Relaxed structures from a DFT study of interstitial H in amorphous In-Ga-Mg oxide (In:Ga:Mg = 1:1:1)

They can include metastable forms and reference structures, such as a clean host or a free molecule. Learned potentials proposed many of the starting structures, and made any amorphous part.

A periodic cell (Ga22HIn22Mg22O88, charge +1), relaxed in r2SCAN:
155
Lattice="12.3275 0 0 0 12.3275 0 0 0 12.3275" pbc="T T T"
O 1.504 7.998 0.015
O 11.144 3.58 0.227
In 0.965 3.253 0.425
Mg 3.144 9.098 0.499
Mg 7.627 1.55 0.797
O 5.87 2.582 0.825
In 4.133 3.833 0.788
O 6.618 10.11 0.793
Mg 2.174 12.263 0.813
In 11.242 5.653 0.881
In 6.581 7.943 0.92
O 4.112 12.241 0.903
Mg 2.374 6.505 1.044
O 4.447 7.679 0.991
O 11.134 0.966 1.243
O 0.918 5.211 1.324
Ga 10.202 8.732 1.281
O 8.641 7.817 1.364
O 7.097 5.339 1.525
O 11.52 10.136 1.492
O 2.507 2.967 1.854
O 11.476 7.477 1.867
In 10.015 11.71 1.878
Mg 10.35 3.144 2.108
O 7.895 0.116 2.22
O 8.491 2.586 2.205
O 2.782 9.685 2.414
Ga 7.305 10.738 2.394
O 9.98 5.117 2.548
In 6.708 3.631 2.592
Mg 4.217 11.338 2.642
O 12.258 3.087 2.693
Mg 8.344 6.404 2.699
O 1.428 12.118 2.709
O 4.706 4.218 2.82
O 9.029 10.036 2.797
Mg 0.756 10.228 2.886
O 2.801 6.46 3.04
O 6.39 7.428 3.008
In 12.275 1.152 3.231
In 1.396 4.508 3.321
Mg 4.817 6.142 3.293
Mg 3.668 2.501 3.359
Ga 2.699 8.246 3.609
O 5.923 10.485 3.555
Ga 11.779 7.242 3.67
O 10.342 0.361 3.871
O 4.015 0.606 3.885
In 8.417 1.429 4.046
O 0.858 8.387 4.04
Ga 5.854 8.72 4.148
O 10.088 7.836 4.291
Ga 10.068 4.873 4.422
O 12.046 5.552 4.381
Ga 9.967 9.68 4.374
O 11.669 10.424 4.387
O 6.695 2.812 4.512
O 9.956 3.011 4.503
O 8.289 5.637 4.588
O 2.574 3.417 4.716
O 4.133 8.482 4.776
Mg 2.258 12.3 4.795
O 0.421 0.737 5.285
O 5.273 5.861 5.271
O 2.072 10.41 5.255
O 7.295 0.354 5.505
In 5.173 0.709 5.614
O 6.957 8.608 5.634
Ga 11.089 12.039 5.631
Ga 0.472 9.604 5.732
O 9.315 10.779 5.67
In 6.929 4.437 5.903
In 3.674 4.669 5.977
In 8.699 7.267 5.959
Mg 7.092 10.702 5.958
Mg 0.052 5.148 6.409
O 10.304 5.202 6.38
O 1.97 5.657 6.364
O 3.121 0.713 6.532
In 10.401 2.843 6.533
O 5.114 11.012 6.507
In 3.489 9.739 6.579
Mg 5.692 7.311 6.681
O 10.179 0.816 6.898
O 11.907 10.806 6.918
In 1.412 1.759 6.994
O 0.04 3.267 6.972
O 0.653 8.261 6.966
O 10.014 8.485 6.982
O 8.363 3.275 7.137
O 5.233 3.898 7.081
Mg 7.741 1.25 7.291
O 7.425 6.151 7.297
O 3.611 7.778 7.388
Ga 9.543 10.181 7.471
O 5.69 1.199 7.63
Ga 1.79 6.957 7.613
O 7.758 10.502 7.751
O 0.033 6.013 8.212
Mg 11.392 7.777 8.178
Mg 4.405 12.071 8.208
In 9.117 5.064 8.258
Ga 4.887 2.683 8.41
O 2.64 10.552 8.434
O 3.068 3.04 8.612
O 5.95 8.174 8.586
O 0.693 0.697 8.76
In 0.488 10.849 8.848
Mg 10.358 0.577 8.894
O 10.346 10.868 9.01
O 8.47 1.035 9.053
O 9.695 6.951 9.127
Ga 6.734 9.802 9.064
Ga 4.101 7.616 9.175
Mg 6.651 6.519 9.413
O 2.266 6.689 9.445
O 10.541 4.052 9.506
O 5.43 10.929 9.627
H 6.893 4.069 9.657
Ga 12.205 4.894 9.658
O 4.745 5.933 9.661
O 0.195 8.874 9.728
O 7.563 4.794 9.777
O 3.624 0.414 10.047
O 5.916 2.696 9.975
In 2.004 1.804 10.074
Mg 3.124 4.636 10.18
Ga 7.458 1.751 10.286
In 3.491 10.617 10.393
O 1.122 3.846 10.522
O 8.006 9.832 10.463
O 10.792 1.455 10.588
Ga 1.108 7.514 10.619
Ga 10.211 7.089 10.827
O 3.893 8.562 10.753
Ga 9.98 10.374 10.784
O 11.995 6.307 10.974
Ga 10.178 3.094 11.059
O 11.783 11.202 11.082
O 3.436 2.792 11.428
O 6.641 6.815 11.452
O 6.846 0.47 11.584
O 8.384 2.855 11.581
Mg 4.651 6.786 11.563
In 4.786 1.177 11.711
O 10.497 8.74 11.662
Ga 7.412 11.027 11.717
Ga 11.711 0.541 11.845
In 7.688 4.999 11.932
O 9.589 5.77 11.907
O 1.114 1.231 12.011
Mg 0.293 9.7 12.044
O 2.122 10.625 11.987
O 3.372 5.427 12.072
O 9.209 11.344 12.219

A periodic cell (Ga22HIn22Mg22O88, charge +1), relaxed in HSE06:
155
Lattice="12.3275 0 0 0 12.3275 0 0 0 12.3275" pbc="T T T"
O 1.504 7.996 0.008
O 11.137 3.569 0.23
In 0.951 3.235 0.428
Mg 3.133 9.098 0.509
Mg 7.631 1.557 0.785
O 5.857 2.549 0.847
In 4.137 3.826 0.79
O 6.635 10.122 0.787
Mg 2.156 12.245 0.822
In 11.243 5.638 0.897
In 6.581 7.966 0.917
O 4.086 12.218 0.944
Mg 2.361 6.494 1.034
O 4.462 7.712 0.972
O 11.156 0.917 1.229
O 0.912 5.194 1.324
Ga 10.211 8.709 1.272
O 8.631 7.841 1.392
O 7.125 5.317 1.511
O 11.5 10.122 1.499
O 2.504 2.969 1.833
O 11.473 7.459 1.873
In 9.995 11.705 1.864
Mg 10.346 3.154 2.127
O 7.89 0.124 2.208
O 8.5 2.576 2.191
O 2.767 9.688 2.417
Ga 7.289 10.756 2.396
In 6.717 3.622 2.569
O 9.987 5.116 2.557
O 12.258 3.057 2.686
Mg 8.342 6.397 2.69
Mg 4.184 11.325 2.671
O 1.412 12.113 2.717
O 4.722 4.214 2.803
O 9.007 10.068 2.819
Mg 0.744 10.224 2.894
O 2.809 6.475 3.019
O 6.373 7.428 2.994
In 12.248 1.127 3.225
Mg 3.656 2.501 3.342
In 1.375 4.494 3.305
Mg 4.817 6.138 3.276
O 5.904 10.479 3.541
Ga 2.696 8.247 3.605
Ga 11.779 7.25 3.681
O 10.325 0.357 3.867
O 4.004 0.613 3.9
In 8.413 1.44 4.037
O 0.858 8.395 4.036
Ga 5.841 8.717 4.14
O 10.105 7.866 4.306
Ga 10.075 4.879 4.434
O 12.051 5.554 4.377
Ga 9.966 9.705 4.37
O 11.671 10.431 4.403
O 6.764 2.865 4.492
O 9.956 3.017 4.498
O 8.317 5.673 4.596
O 2.585 3.461 4.668
O 4.122 8.503 4.772
Mg 2.237 12.299 4.793
O 0.401 0.723 5.275
O 5.277 5.883 5.258
O 2.072 10.414 5.275
O 7.265 0.378 5.503
In 5.129 0.681 5.639
O 6.948 8.619 5.62
Ga 11.079 12.031 5.643
Ga 0.474 9.61 5.743
O 9.331 10.787 5.692
In 6.94 4.463 5.891
In 3.68 4.689 5.93
In 8.682 7.299 5.947
Mg 7.085 10.719 5.973
Mg 0.074 5.114 6.415
O 10.328 5.161 6.388
O 1.984 5.642 6.376
O 3.086 0.727 6.522
In 10.395 2.844 6.522
O 5.103 11.017 6.527
In 3.482 9.75 6.594
Mg 5.695 7.32 6.678
O 10.208 0.829 6.909
O 0.646 8.237 6.943
O 11.921 10.808 6.934
In 1.352 1.691 7.008
O 0.041 3.232 6.957
O 5.224 3.886 7.012
O 10 8.473 6.994
O 8.367 3.295 7.133
Mg 7.685 1.313 7.28
O 7.44 6.157 7.279
O 3.61 7.793 7.385
Ga 9.532 10.164 7.483
O 5.654 1.213 7.63
Ga 1.791 6.951 7.606
O 7.747 10.456 7.748
O 0.05 5.989 8.212
Mg 11.4 7.752 8.156
In 9.132 5.072 8.256
Mg 4.434 12.07 8.253
Ga 4.9 2.73 8.397
O 2.629 10.55 8.446
O 5.95 8.156 8.587
O 3.104 3.068 8.671
O 0.752 0.683 8.798
Mg 10.276 0.562 8.895
In 0.482 10.849 8.86
O 8.413 1.038 9.031
O 10.323 10.868 9.014
O 9.733 6.936 9.124
Ga 6.729 9.781 9.072
Ga 4.095 7.604 9.168
Mg 6.636 6.513 9.423
O 2.268 6.698 9.433
O 10.552 4.061 9.526
O 5.421 10.898 9.631
H 6.922 4.084 9.674
Ga 12.225 4.885 9.669
O 4.742 5.932 9.669
O 0.196 8.868 9.711
O 7.59 4.824 9.779
O 5.976 2.798 9.912
O 3.653 0.393 10.092
In 2.058 1.804 10.086
Mg 3.15 4.62 10.193
Ga 7.44 1.78 10.281
In 3.48 10.597 10.389
O 1.136 3.834 10.546
O 8.001 9.841 10.465
O 10.768 1.432 10.579
Ga 1.118 7.524 10.605
O 3.879 8.556 10.735
Ga 10.258 7.084 10.815
Ga 9.979 10.365 10.786
O 12.022 6.304 10.97
Ga 10.181 3.079 11.057
O 11.788 11.185 11.073
O 3.484 2.764 11.445
O 6.642 6.827 11.463
O 6.832 0.484 11.569
O 8.384 2.867 11.57
Mg 4.651 6.797 11.566
O 10.497 8.735 11.658
Ga 7.417 11.041 11.712
Ga 11.719 0.53 11.821
In 4.774 1.134 11.781
In 7.724 5.039 11.92
O 9.612 5.812 11.929
O 1.117 1.226 12.002
O 2.121 10.617 11.986
O 3.392 5.422 12.083
Mg 0.294 9.698 12.055
O 9.21 11.353 12.204

A periodic cell (Ga22In22Mg22O88), relaxed in r2SCAN:
154
Lattice="12.3275 0 0 0 12.3275 0 0 0 12.3275" pbc="T T T"
O 1.515 8.043 0.022
O 11.209 3.621 0.191
In 1.061 3.31 0.38
Mg 3.145 9.153 0.502
Mg 7.646 1.589 0.809
In 4.175 3.871 0.799
O 6.635 10.155 0.802
Mg 2.186 12.307 0.805
O 5.876 2.6 0.866
In 11.293 5.688 0.868
In 6.584 7.981 0.908
O 4.125 12.275 0.884
O 4.431 7.73 0.986
Mg 2.413 6.557 1.054
O 11.114 1.025 1.254
O 0.961 5.249 1.319
Ga 10.227 8.771 1.28
O 7.155 5.373 1.45
O 8.647 7.901 1.383
O 11.536 10.182 1.504
O 2.536 3.035 1.897
O 11.5 7.516 1.863
In 10.029 11.748 1.909
Mg 10.386 3.164 2.039
O 7.912 0.156 2.239
O 8.523 2.622 2.223
O 2.796 9.744 2.415
Ga 7.328 10.774 2.404
O 10.019 5.137 2.526
In 6.757 3.704 2.574
Mg 8.38 6.425 2.648
Mg 4.249 11.386 2.628
O 12.268 3.136 2.708
O 1.43 12.169 2.706
O 4.751 4.286 2.821
O 9.043 10.089 2.844
Mg 0.767 10.277 2.893
O 6.386 7.451 2.992
O 2.815 6.511 3.051
In 12.282 1.206 3.243
In 1.428 4.531 3.32
Mg 4.818 6.188 3.33
Mg 3.731 2.561 3.375
Ga 2.72 8.301 3.608
O 5.937 10.521 3.555
Ga 11.807 7.284 3.665
O 10.36 0.404 3.892
O 4.041 0.65 3.877
O 0.878 8.438 4.034
In 8.434 1.485 4.062
Ga 5.887 8.752 4.143
O 10.115 7.871 4.28
Ga 10.088 4.893 4.398
O 12.072 5.592 4.371
Ga 9.978 9.712 4.417
O 11.679 10.465 4.402
O 6.69 2.86 4.498
O 9.978 3.042 4.533
O 8.303 5.655 4.538
O 2.621 3.457 4.735
Mg 2.278 0.022 4.781
O 4.158 8.531 4.769
O 2.095 10.459 5.246
O 0.44 0.777 5.289
O 5.283 5.902 5.288
O 7.31 0.406 5.525
In 5.185 0.76 5.619
O 7 8.645 5.617
Ga 0.493 9.665 5.737
O 9.334 10.84 5.7
Ga 11.098 12.092 5.654
In 6.949 4.481 5.9
In 3.697 4.704 6.022
In 8.769 7.251 5.952
Mg 7.108 10.744 5.975
O 1.991 5.709 6.346
Mg 0.06 5.211 6.391
O 10.296 5.29 6.371
O 3.135 0.764 6.517
O 5.132 11.066 6.511
In 10.409 2.913 6.569
In 3.509 9.786 6.577
Mg 5.754 7.352 6.685
O 10.202 0.876 6.92
O 0.062 3.329 6.945
O 10.066 8.54 6.932
O 11.936 10.863 6.928
In 1.427 1.813 6.98
O 0.687 8.314 6.955
O 8.376 3.323 7.104
O 5.27 3.972 7.132
Mg 7.726 1.352 7.296
O 7.442 6.194 7.256
O 3.636 7.825 7.383
Ga 9.541 10.199 7.486
O 5.693 1.275 7.631
Ga 1.814 7.004 7.603
O 7.755 10.474 7.769
O 0.068 6.066 8.188
Mg 11.431 7.833 8.161
Mg 4.439 12.123 8.222
In 9.091 5.114 8.331
O 2.646 10.593 8.42
Ga 4.922 2.759 8.464
O 3.09 3.095 8.628
O 5.974 8.154 8.611
O 0.723 0.753 8.746
Mg 10.294 0.62 8.907
In 0.502 10.916 8.855
O 10.334 10.916 9.016
O 8.438 1.165 9.064
O 9.799 7.038 9.102
Ga 6.742 9.787 9.102
Ga 4.121 7.646 9.169
Mg 6.61 6.407 9.405
O 2.274 6.742 9.435
O 10.598 4.078 9.483
Ga 12.233 4.955 9.637
O 5.429 10.935 9.612
O 4.704 5.945 9.668
O 0.225 8.938 9.728
O 7.663 4.833 9.785
O 3.607 0.432 10.045
In 2.011 1.838 10.067
O 5.754 2.566 10.116
Mg 3.12 4.675 10.185
Ga 7.449 1.93 10.302
In 3.487 10.648 10.382
O 1.147 3.9 10.493
O 8.02 9.884 10.489
O 10.798 1.485 10.58
Ga 1.138 7.575 10.616
O 3.878 8.597 10.742
Ga 10.253 7.14 10.815
Ga 9.992 10.412 10.796
Ga 10.207 3.138 11.041
O 12.039 6.354 10.962
O 11.79 11.252 11.083
O 6.613 6.896 11.438
O 3.343 2.805 11.512
O 6.89 0.525 11.595
O 8.437 2.885 11.63
Mg 4.646 6.83 11.562
In 4.807 1.217 11.682
O 10.539 8.789 11.667
Ga 7.436 11.096 11.736
In 7.72 5.067 11.824
Ga 11.703 0.59 11.858
O 9.629 5.872 11.942
O 1.105 1.264 12.016
Mg 0.296 9.745 12.042
O 2.121 10.667 11.984
O 3.389 5.454 12.082
O 9.239 11.366 12.249

A periodic cell (Ga22HIn22Mg22O88, net moment 1 μB), relaxed in r2SCAN:
155
Lattice="12.3275 0 0 0 12.3275 0 0 0 12.3275" pbc="T T T"
O 11.31 3.572 0.184
In 1.201 3.266 0.398
Mg 7.728 1.524 0.544
Mg 3.194 9.164 0.473
O 6.629 9.989 0.682
O 5.962 2.653 0.807
In 4.258 3.965 0.871
In 11.361 5.642 0.86
O 4.474 7.721 0.924
In 6.621 7.842 0.865
Mg 2.174 12.233 0.853
Mg 2.45 6.567 1.023
O 4.098 12.222 1
O 11.136 0.971 1.187
O 1.028 5.209 1.278
O 8.692 7.776 1.299
Ga 10.241 8.696 1.279
O 7.212 5.374 1.394
O 11.55 10.121 1.49
In 10.036 11.671 1.735
O 11.523 7.458 1.875
O 8.618 2.539 2.039
O 2.686 3.071 1.978
Mg 10.47 3.149 2.026
O 7.946 0.104 2.076
Ga 7.335 10.732 2.199
O 2.796 9.684 2.421
In 6.906 3.681 2.508
O 10.042 5.097 2.527
O 0.042 3.074 2.647
Mg 8.406 6.4 2.667
O 9.048 10.02 2.726
Mg 4.231 11.327 2.707
O 1.349 12.08 2.703
O 4.931 4.331 2.855
Mg 0.745 10.177 2.885
O 2.816 6.441 3.02
O 6.5 7.379 2.969
In 12.241 1.155 3.22
In 1.508 4.516 3.312
O 5.986 10.512 3.406
Mg 4.831 6.23 3.483
Mg 3.87 2.56 3.569
Ga 2.727 8.245 3.624
Ga 11.807 7.219 3.686
O 10.363 0.274 3.809
O 3.926 0.539 3.908
In 8.524 1.335 3.85
O 0.88 8.377 3.998
Ga 5.958 8.777 3.984
O 10.085 7.827 4.267
Ga 9.958 9.682 4.322
O 10.014 2.952 4.423
Ga 10.1 4.836 4.403
O 12.106 5.528 4.364
O 11.666 10.389 4.397
H 6.214 2.411 4.581
O 8.302 5.59 4.577
O 4.309 8.219 4.576
Mg 2.159 12.246 4.662
O 2.604 3.457 4.804
O 5.413 2.688 5.059
O 7.279 0.497 5.347
O 0.344 0.719 5.287
O 2.082 10.34 5.252
O 5.275 5.876 5.437
O 6.986 8.68 5.531
O 9.3 10.797 5.626
Ga 11.049 12.028 5.639
In 5.003 0.576 5.743
Ga 0.46 9.606 5.733
In 8.603 7.323 5.893
Mg 7.145 10.761 5.878
In 3.716 4.589 6.142
In 6.87 4.558 6.053
O 5.188 10.84 6.236
O 10.398 5.085 6.34
Mg 0.163 5.118 6.391
O 2.074 5.731 6.402
Mg 5.249 7.74 6.401
O 2.956 0.389 6.483
In 10.455 2.827 6.473
O 0.492 8.173 6.829
O 10.055 0.824 6.925
O 0.099 3.216 6.922
In 3.311 10.466 6.924
O 11.843 10.805 6.944
In 1.43 1.671 7.049
O 8.343 3.28 7.003
O 9.922 8.499 6.98
Mg 7.759 1.348 7.107
O 7.607 6.139 7.331
O 5.276 4.111 7.443
O 3.482 8.156 7.36
Ga 9.559 10.216 7.447
Ga 1.807 7.115 7.538
O 5.754 1.157 7.648
O 7.752 10.597 7.743
Mg 11.361 7.757 8.115
In 9.268 5.136 8.233
O 0.043 5.999 8.171
Ga 4.837 2.603 8.374
O 3.001 2.828 8.415
O 5.937 8.123 8.426
O 2.358 10.459 8.729
O 0.785 0.705 8.853
Mg 9.98 0.622 8.956
Ga 6.877 9.598 9.008
In 0.297 10.924 8.974
O 10.261 10.968 9.03
O 8.12 1.267 9.063
Mg 6.532 6.27 9.143
O 9.797 6.979 9.133
Ga 4.069 7.729 9.089
O 2.25 6.836 9.374
Mg 6.137 0.391 9.491
O 10.634 4.029 9.468
Ga 12.298 4.9 9.616
O 4.634 6.004 9.598
O 0.035 8.844 9.648
O 7.671 4.654 9.656
Ga 7.53 2.802 9.883
O 5.734 2.46 10.011
O 5.812 10.794 9.961
In 2.162 1.735 10.095
O 3.904 0.442 10.189
Mg 3.12 4.741 10.224
O 1.244 3.87 10.442
O 8.144 9.644 10.404
In 3.606 10.73 10.376
O 10.704 1.438 10.566
Ga 1.088 7.608 10.558
O 3.973 8.668 10.685
Ga 10.353 7.118 10.809
Ga 9.958 10.311 10.792
O 12.102 6.293 10.961
Ga 10.282 3.144 11.063
O 11.783 11.203 11.092
O 6.647 6.82 11.297
O 6.77 0.382 11.535
O 8.461 2.986 11.537
Mg 4.671 6.878 11.466
Ga 7.263 10.913 11.524
O 3.371 2.829 11.569
O 10.601 8.738 11.695
Ga 11.744 0.588 11.783
In 7.802 5.139 11.79
O 9.733 5.776 11.868
O 1.153 1.226 12.008
In 4.83 1.241 11.954
O 2.157 10.667 11.968
O 3.457 5.476 12.064
Mg 0.333 9.738 12.092
O 9.128 11.291 12.145
O 1.547 8.05 12.287

A periodic cell (Ga22HIn22Mg22O88, net moment 1 μB), relaxed in HSE06:
155
Lattice="12.3275 0 0 0 12.3275 0 0 0 12.3275" pbc="T T T"
O 11.289 3.563 0.197
In 1.172 3.261 0.365
Mg 3.189 9.153 0.473
Mg 7.706 1.546 0.563
O 6.655 10.007 0.674
O 5.936 2.645 0.828
Mg 2.166 12.23 0.846
In 4.227 3.944 0.874
In 11.339 5.623 0.889
O 4.499 7.746 0.919
In 6.632 7.873 0.865
Mg 2.418 6.555 1.014
O 4.084 12.228 1.006
O 11.14 0.942 1.171
O 1.005 5.189 1.27
O 8.691 7.793 1.33
Ga 10.254 8.677 1.265
O 7.237 5.351 1.406
O 11.532 10.107 1.489
In 10.021 11.67 1.717
O 2.639 3.041 1.932
O 11.521 7.44 1.879
O 7.943 0.117 2.075
O 8.575 2.546 2.086
Mg 10.435 3.152 2.059
Ga 7.323 10.752 2.202
O 2.781 9.677 2.413
In 6.859 3.687 2.522
O 10.037 5.096 2.548
O 12.325 3.06 2.671
Mg 8.397 6.4 2.677
O 9.031 10.055 2.735
Mg 4.197 11.298 2.694
O 1.32 12.067 2.684
O 4.89 4.333 2.84
Mg 0.73 10.17 2.877
O 2.799 6.451 2.996
O 6.496 7.385 2.955
In 12.231 1.138 3.21
In 1.462 4.505 3.284
Mg 4.824 6.243 3.442
O 5.963 10.498 3.38
Mg 3.765 2.486 3.529
Ga 2.719 8.243 3.613
Ga 11.799 7.231 3.696
O 10.357 0.278 3.804
O 3.866 0.476 3.895
In 8.522 1.329 3.862
O 0.874 8.381 3.991
Ga 5.955 8.774 3.979
O 10.108 7.876 4.285
Ga 9.967 9.723 4.304
O 9.972 2.965 4.443
Ga 10.111 4.846 4.43
O 12.096 5.539 4.37
O 11.679 10.403 4.409
O 8.355 5.664 4.621
O 4.306 8.208 4.558
H 6.051 2.609 4.701
O 2.54 3.471 4.743
Mg 2.129 12.203 4.665
O 5.149 2.618 5.048
O 7.271 0.529 5.341
O 0.341 0.708 5.276
O 2.089 10.31 5.265
O 5.312 5.876 5.398
O 6.981 8.69 5.525
O 9.314 10.802 5.638
Ga 11.062 12.027 5.647
In 4.968 0.554 5.72
Ga 0.464 9.592 5.739
In 8.621 7.387 5.908
Mg 7.143 10.775 5.9
In 3.768 4.541 6.021
In 6.936 4.655 6.089
O 5.185 10.843 6.24
O 10.432 5.042 6.37
Mg 0.212 5.068 6.398
O 2.133 5.674 6.419
Mg 5.245 7.735 6.389
O 2.935 0.363 6.475
In 10.458 2.821 6.471
O 0.531 8.149 6.821
O 10.076 0.829 6.929
O 0.104 3.17 6.92
In 3.313 10.457 6.923
O 8.34 3.306 7.004
O 9.95 8.506 7.005
O 11.862 10.796 6.952
Mg 7.722 1.389 7.104
In 1.428 1.637 7.065
O 5.295 4.119 7.385
O 7.658 6.186 7.362
O 3.505 8.143 7.362
Ga 1.844 7.077 7.52
Ga 9.575 10.219 7.455
O 5.739 1.155 7.626
O 7.765 10.572 7.741
Mg 11.404 7.742 8.105
In 9.303 5.145 8.248
O 0.087 5.974 8.164
Ga 4.85 2.624 8.333
O 3.015 2.787 8.406
O 5.949 8.121 8.441
O 2.379 10.466 8.727
O 0.822 0.687 8.871
Mg 9.957 0.621 8.951
Ga 6.879 9.604 9.015
In 0.314 10.918 8.975
O 10.267 10.976 9.031
O 8.114 1.294 9.051
O 9.855 6.966 9.132
Ga 4.086 7.713 9.091
Mg 6.554 6.287 9.176
O 2.273 6.836 9.367
Mg 6.106 0.414 9.488
O 10.652 4.041 9.496
Ga 12.321 4.899 9.624
O 4.659 5.998 9.624
O 0.056 8.843 9.644
O 7.702 4.672 9.672
Ga 7.526 2.819 9.889
O 5.737 2.478 9.974
O 5.823 10.808 9.96
In 2.201 1.724 10.092
O 3.92 0.424 10.216
Mg 3.149 4.729 10.251
O 8.149 9.661 10.403
In 3.614 10.719 10.376
O 1.263 3.868 10.457
Ga 1.113 7.609 10.543
O 10.703 1.431 10.556
O 3.983 8.667 10.675
Ga 10.404 7.118 10.803
Ga 9.963 10.314 10.787
O 12.133 6.293 10.955
Ga 10.281 3.128 11.066
O 11.795 11.195 11.085
O 6.663 6.823 11.324
O 6.769 0.402 11.539
O 3.402 2.825 11.548
O 8.46 2.998 11.544
Mg 4.682 6.88 11.483
Ga 7.273 10.935 11.516
O 10.603 8.74 11.686
Ga 11.747 0.579 11.766
In 7.832 5.16 11.806
O 9.75 5.815 11.885
O 1.153 1.229 11.99
In 4.831 1.23 11.97
O 2.167 10.66 11.965
O 3.467 5.477 12.084
Mg 0.34 9.736 12.088
O 9.136 11.304 12.129
O 1.553 8.048 12.277

A periodic cell (Ga22HIn22Mg22O88, charge -1), relaxed in r2SCAN:
155
Lattice="12.3275 0 0 0 12.3275 0 0 0 12.3275" pbc="T T T"
O 11.301 3.578 0.147
In 1.183 3.244 0.417
Mg 3.166 9.182 0.48
Mg 7.722 1.525 0.566
O 6.618 10.001 0.703
In 11.36 5.643 0.83
O 5.948 2.621 0.858
In 4.245 3.946 0.9
In 6.585 7.865 0.926
Mg 2.161 12.237 0.858
Mg 2.449 6.579 1.029
O 4.411 7.739 0.96
O 4.086 12.193 0.983
O 11.113 0.964 1.17
O 1.024 5.211 1.256
O 8.683 7.814 1.34
Ga 10.248 8.689 1.271
O 7.262 5.337 1.405
O 11.534 10.124 1.495
In 10.014 11.676 1.755
O 11.533 7.454 1.86
O 2.677 3.062 1.987
Mg 10.445 3.136 1.971
O 7.923 0.116 2.1
O 8.605 2.523 2.064
Ga 7.323 10.742 2.221
O 2.774 9.715 2.423
In 6.895 3.686 2.523
O 10.075 5.079 2.503
O 0.025 3.064 2.569
Mg 8.44 6.381 2.644
Mg 4.232 11.359 2.72
O 1.325 12.106 2.706
O 9.025 10.052 2.775
O 4.919 4.328 2.877
Mg 0.731 10.204 2.899
O 2.786 6.449 3.025
O 6.476 7.352 2.991
In 12.214 1.181 3.246
In 1.469 4.519 3.29
O 5.96 10.502 3.406
Mg 4.788 6.215 3.527
Ga 2.719 8.259 3.604
Mg 3.843 2.624 3.665
Ga 11.805 7.231 3.677
O 10.353 0.268 3.819
O 3.937 0.589 3.894
In 8.524 1.362 3.886
O 0.873 8.398 3.982
Ga 5.942 8.77 3.989
H 7.242 3.084 4.244
O 10.088 7.837 4.245
O 10.078 2.935 4.423
Ga 10.123 4.822 4.39
O 12.11 5.543 4.359
Ga 9.949 9.685 4.354
O 11.659 10.395 4.422
O 8.341 5.586 4.524
O 4.29 8.213 4.574
Mg 2.172 12.28 4.653
O 2.403 3.43 4.803
O 2.099 10.362 5.24
O 0.332 0.728 5.294
O 7.291 0.516 5.368
O 5.083 2.878 5.357
O 5.253 5.836 5.453
O 6.964 8.682 5.532
In 5.025 0.743 5.737
Ga 0.491 9.606 5.735
O 9.303 10.804 5.671
Ga 11.055 12.011 5.667
In 8.57 7.286 5.845
In 6.817 4.389 5.919
Mg 7.11 10.782 5.896
In 3.758 4.414 6.153
O 5.181 10.963 6.212
O 10.425 5.066 6.329
Mg 0.221 5.087 6.379
Mg 5.212 7.69 6.382
O 2.955 0.419 6.473
In 10.465 2.828 6.489
O 2.16 5.654 6.461
O 0.522 8.132 6.781
O 10.074 0.817 6.94
O 9.917 8.469 6.929
In 3.333 10.535 6.913
In 1.437 1.688 7.031
O 0.095 3.213 7
O 8.366 3.256 7
O 11.904 10.802 6.953
Mg 7.776 1.351 7.128
O 7.599 6.04 7.211
O 3.487 8.166 7.371
Ga 1.848 7.09 7.52
Ga 9.498 10.152 7.468
O 5.789 1.205 7.689
O 5.425 4.282 7.659
O 7.699 10.493 7.759
O 0.067 5.987 8.146
Mg 11.378 7.733 8.059
In 9.238 5.136 8.197
Ga 4.915 2.679 8.403
O 3.07 2.869 8.4
O 5.924 8.01 8.407
O 2.378 10.469 8.721
Mg 6.279 5.838 8.757
O 0.818 0.708 8.851
Mg 9.988 0.597 8.952
Ga 6.854 9.476 9.042
In 0.316 10.92 8.97
O 10.237 10.937 9.014
O 8.134 1.244 9.084
O 9.824 6.97 9.089
Ga 4.079 7.717 9.105
O 2.246 6.852 9.373
Mg 6.12 0.368 9.5
O 10.615 4.038 9.451
Ga 12.296 4.883 9.581
O 0.026 8.84 9.614
O 7.658 4.634 9.651
O 4.584 5.989 9.679
Ga 7.547 2.774 9.915
O 5.82 10.747 9.963
In 2.189 1.747 10.077
O 5.751 2.452 10.071
O 3.924 0.431 10.189
Mg 3.097 4.739 10.263
O 1.238 3.856 10.424
O 8.142 9.605 10.421
In 3.607 10.723 10.382
O 10.71 1.434 10.548
Ga 1.074 7.612 10.542
O 3.972 8.669 10.696
Ga 10.357 7.117 10.77
Ga 9.949 10.296 10.787
O 12.099 6.281 10.935
Ga 10.274 3.14 11.036
O 11.77 11.199 11.074
O 6.608 6.865 11.431
O 6.771 0.363 11.547
Mg 4.666 6.882 11.499
Ga 7.257 10.889 11.526
O 3.37 2.82 11.572
O 8.467 2.992 11.555
O 10.615 8.728 11.684
Ga 11.738 0.583 11.775
In 7.774 5.199 11.755
O 9.715 5.815 11.861
O 1.149 1.219 11.996
In 4.833 1.234 11.966
O 2.131 10.675 11.96
O 3.456 5.464 12.102
Mg 0.317 9.738 12.093
O 9.123 11.267 12.152
O 1.526 8.055 12.274
